First-principles data

ωB97M-V without VV10//ωB97X-D3(BJ) predicts that gaseous La(NH2)(OEt)2 (name: amidodiethoxolanthanum) has a dipole moment of 2.14 D. rev-vdW-DF2 predicts that gaseous Ta(C5H15N2Si)2(NHtBu)(NtBu) (C5H15N2Si has SMILES CN(C)[N-][Si](C)(C)C) (from the crystal with space group P21/c, 4 formula units per primitive cell, hypothetical packing copied from the Nb analogue, an ordered model of a disordered crystal) has a dipole moment of 3.86 D and a mean Ta-N bond length of 2.102 Å. ωB97M-V without VV10//ωB97X-D3(BJ) predicts that gaseous BMe2(SiMe3) (name: dimethyl(trimethylsilyl)borane) has a dipole moment of 0.36 D. ωB97X-D3(BJ) gives gaseous RhH(SiHCl2)(EtCp)(CO) a dipole moment of 4.27 D. ωB97X-D3(BJ) predicts that gaseous Ni(Me-amd)I (Me-amd: N,N'-dimethylacetamidinate) has a dipole moment of 6.88 D. ωB97X-D3(BJ) gives gaseous MoCl3F a dipole moment of 0.24 D. ωB97X-D3(BJ) gives gaseous MoH(C6H6)(CH3)(CO)2 a dipole moment of 4.96 D. rev-vdW-DF2 gives gaseous Gd(C2H12B2N)3(thf) (C2H12B2N has SMILES [BH3-][N+]([BH3-])(C)C) (from the crystal with space group Pca21, 8 formula units per primitive cell, an ordered model of a disordered crystal) a dipole moment of 4.23 D, a mean Gd-O bond length of 2.490 Å and a mean Gd-B bond length of 2.795 Å. rev-vdW-DF2 predicts that gaseous TiC16H38N2O4, the monomer of Ti2(C7H17N2O)2(OiPr)6 (C7H17N2O has SMILES CN(C)CC([O-])CN(C)C) (from the crystal with space group C2/c, 4 formula units per primitive cell, hypothetical packing copied from the Zr analogue, an ordered model of a disordered crystal) has a dipole moment of 1.38 D. ωB97X-D3(BJ) predicts that gaseous Sn(CH3C(O)O)Cl has a dipole moment of 2.94 D. ωB97X-D3(BJ) predicts that gaseous Si(CH3)(OH)3 has a dipole moment of 1.45 D. rev-vdW-DF2 gives gaseous Li2(C10H18N3)2 (C10H18N3 has SMILES CN(C)Cc1ccc(CN(C)C)[n-]1) (from the crystal with space group P21/c, Z = 4 per primitive cell) a dipole moment of 0.02 D, a mean Li-N bond length of 2.081 Å and a mean bridged Li-Li distance of 2.527 Å.